1. Ag2AuSn5P6 [I-42m]: HSE06 computed least direct gap 0.98 eV
2. magnesium silicon arsenide [C222]: r2SCAN density 3.60 g/cm³, energy above competing phases 27 meV/atom, cohesive energy 3.42 eV/atom
3. IrNb6Si(321) surface [Pm-3]: r2SCAN surface energy 2.51 J/m2
4. LaSbSiO6 [P6322]: HSE06 computed least direct gap 6.01 eV
5. BaTeF [Cmce]: r2SCAN energy of formation -2.75 eV/atom
6. lutetium digermanate [C2/m]: r²SCANh (remark: without LO-TO splitting) top optical phonon 1003 cm-1
7. Mo2NbCuSe6 [Cmc21]: HSE06 computed least direct gap 1.10 eV, density 6.71 g/cm³, energy above competing phases 5 meV/atom
8. Pt5Si3 [C2/m]: r2SCAN root-mean-square Fermi velocity 6.36 10⁵ m/s, plasma frequency along a 3.89 eV, plasma frequency along b 3.78 eV, plasma frequency along c 4.05 eV
9. SnTiF6 [R-3]: r2SCAN electronic permittivity 3.07, lowest optical vibration at Γ 31 cm⁻¹, highest vibration at Γ, with the longitudinal shift 676 cm⁻¹, mean frequency of the polar vibrations 33 cm⁻¹
10. ZrZn3Sb8O17 [P1]: r²SCAN+rVV10 with the gap of HSE06, with independent particles film's extinction coefficient k at 193 nm 1.20, film's refractive index n at 193 nm 2.13
11. HfLu2O5 [Cmc21]: PBE0 computed least direct gap 6.65 eV, density 8.47 g/cm³
12. La2AcTa3O12 [Cmc21]: r2SCAN energy of formation -3.52 eV/atom
13. Al12Ru4Er3 [P63/mmc], gap: HSE06, wavelength: 365, period: 100, width: 30, height: 150: Meep, on r²SCAN wire-grid extinction ratio at 365 nm 29.0 dB, wire-grid transmittance at 365 nm 65 %
14. Al2Be2O5 [Cm]: DD-r²SCANH computed band gap 9.16 eV
15. hafnium titanate [P2/c]: r2SCAN density 7.26 g/cm³, energy above competing phases 20 meV/atom; vs experiment: HfTiO4 (Pbcn): density = 7.21 g/cm³
16. WRe3Ru2B9 [P63mc]: r2SCAN net moment 0.00 μB/atom
17. Cd4Te3S [Pmm2]: r²SCAN+rVV10 shear modulus 14 GPa, Young's modulus 38 GPa
18. TiGeO4 [I41md], temperature: 300: Boltzmann equation in PET-MAD, on a structure that the potential relaxed and DFT didn't share of the lattice thermal conductivity that is tunnelling between modes at 300 K by the Boltzmann equation in a learned potential 10.92 %, share of the heat-carrying phonons' scattering that is by four-phonon collisions at 300 K by the Boltzmann equation in a learned potential 10.4 %, free path beyond which half of the heat is carried at 300 K by the Boltzmann equation in a learned potential 16.4 nm, lattice thermal conductivity along a at 300 K by the Boltzmann equation in a learned potential 8.06 W/(m K), lattice thermal conductivity along b at 300 K by the Boltzmann equation in a learned potential 8.06 W/(m K), lattice thermal conductivity along c at 300 K by the Boltzmann equation in a learned potential 10.64 W/(m K)
19. Sc3Zr2N5 [C2/m]: phonons alone in PBEsol, at 300 K mean free path of electrons at 300 K 11.6 nm
20. Na3AgCu4O8 [C2/m], temperature: 300: Boltzmann equation in r²SCAN+U mean lattice thermal conductivity at 300 K by the Boltzmann equation in r2SCAN+U 10.28 W/(m K), lattice thermal conductivity in r2SCAN+U at 300 K in the worst direction 2.39 W/(m K), ratio of the lattice thermal conductivity in r2SCAN+U at 300 K in the best direction to that in the worst 10.8, mean width of the phonons, as a share of their frequency, in r2SCAN+U at 300 K 2.1 %, share of the lattice thermal conductivity that is tunnelling between modes at 300 K by the Boltzmann equation in r2SCAN+U 5.00 %
21. GeSiAs2 [P2/m]: r2SCAN electronic permittivity 6.96, lowest optical vibration at Γ 46 cm⁻¹, highest vibration at Γ, with the longitudinal shift 440 cm⁻¹, largest principal static permittivity 8.9
22. PbSeS [Ima2]: r²SCANh energy of formation -0.39 eV/atom
23. GaScSi [Cmcm], spin-orbit: if heavy: r2SCAN resistivity at 300 K of a square wire 8 nm wide in r2SCAN, with any correction for spin-orbit coupling 20.4 μΩ cm
24. Mg2NaB6C6 [P-31m]: r2SCAN density 2.20 g/cm³, energy above competing phases 93 meV/atom, cohesive energy 5.94 eV/atom, states at Fermi level 0.20 per eV per atom
25. Rh3Fe2LiO8 [P4332], temperature: 300, grain: 50: Boltzmann equation in PET-OMat, on a structure that the potential relaxed and DFT didn't mean lattice thermal conductivity in grains of 50 nm at 300 K by the Boltzmann equation in a learned potential 4.34 W/(m K)
26. rhombohedral caesium lead fluoride: r²SCAN+rVV10 computed band gap 4.09 eV
27. BiMg3N [P63/mmc]: r²SCAN+rVV10 volume 17.2 Å³/atom
28. KNbSe2 [P63/mmc]: r²SCAN+rVV10 energy of formation -1.20 eV/atom
29. SnLa3O [Pm-3m]: r²SCAN+rVV10 shear modulus 39 GPa, Young's modulus 100 GPa
30. PdRb6Ge4Cl24 [C2/m]: the Bethe-Salpeter equation (on r²SCAN's bands) binding energy of the lowest singlet exciton by the Bethe-Salpeter equation 2.410 eV, separation of the lowest singlet from the first that isn't dark 1979 meV, height of the lowest singlet exciton above the lowest triplet 549.8 meV
31. Lu5Tm3O12 [R-3], temperature: 300: r2SCAN lattice thermal conductivity in its best direction at 300 K by the Boltzmann equation in r2SCAN 13.69 W/(m K), mean lattice thermal conductivity with one isotope of each element at 300 K by the Boltzmann equation in r2SCAN 13.28 W/(m K), share of the heat-carrying phonons' scattering that is by four-phonon collisions at 300 K by the Boltzmann equation in r2SCAN 2.6 %, free path beyond which half of the heat is carried at 300 K by the Boltzmann equation in r2SCAN 127.5 nm, lattice thermal conductivity along a at 300 K by the Boltzmann equation in r2SCAN 13.07 W/(m K), lattice thermal conductivity along b at 300 K by the Boltzmann equation in r2SCAN 13.07 W/(m K)
32. hafnium(IV) oxide [Pbca], wavelength: 213, thickness: 1200, diameter: 40, bias: 3, gap: HSE06, bands: semilocal: AMSET (on r²SCAN's bands) mobility of electrons in the photodiode 22.4 cm²/(V s), mobility of holes in the photodiode 11.2 cm²/(V s)